{"compound": "In-Ga-Zn oxide (amorphous, 1:1:2 metal atomic ratio)", "system": "Zn atom (neighbours O at 1.94, 1.96, 2.01 and 2.17 Å; H at 1.83 Å; nearest metal Zn at 2.67 Å; 1.83 Å from the defect) at interstitial H (charge 0; as H on metal; nearest metals Zn at 1.8 Å, Zn at 1.8 Å, Ga at 2.5 Å, Zn at 2.9 Å and Zn at 3.0 Å)", "method": "DFT (r2SCAN)", "remark": "a learned potential made the glass; the structure isn't a minimum in HSE06; the isotropic part lacks core polarization; this form is never the stable one in HSE06", "zinc-67 isotropic hyperfine constant [MHz]": -53.4, "principal ⁶⁷Zn hyperfine coupling constant of smallest magnitude [MHz]": -40.3, "intermediate-magnitude principal value of the ⁶⁷Zn hyperfine tensor [MHz]": -53.4, "largest-magnitude principal value of the ⁶⁷Zn hyperfine tensor [MHz]": -66.4}
{"compound": "amorphous InGaZnO4 of low density (5.53 g/cm³)", "system": "Zn atom (neighbours O at 1.93, 1.96, 1.99 and 2.11 Å; H at 1.72 Å; nearest metal Ga at 2.67 Å; 1.72 Å from the defect) at interstitial H (charge 0; as H on metal; nearest metals Zn at 1.7 Å, Zn at 1.7 Å, Ga at 3.0 Å, Zn at 3.3 Å and In at 3.4 Å)", "method": "HSE06 on r2SCAN geometries", "remark": "a learned potential made the glass; the structure isn't a minimum in HSE06; the isotropic part lacks core polarization; this form is never the stable one in HSE06", "zinc-67 isotropic hyperfine constant [MHz]": -50.5, "principal ⁶⁷Zn hyperfine coupling constant of smallest magnitude [MHz]": -40.0, "intermediate-magnitude principal value of the ⁶⁷Zn hyperfine tensor [MHz]": -44.1, "largest-magnitude principal value of the ⁶⁷Zn hyperfine tensor [MHz]": -67.3}